According to r2SCAN-L, Ti4Rh2Pt2CuAg3Al4 (I-42m) (remark: doubtful: it includes the strain energy of another functional's geometry) has a ΔH_mix relative to Ti2RhPtCu2Al2 (P-4m2) and Ti2RhPtAg2Al2 (P-4m2) of 4.632 meV atom⁻¹.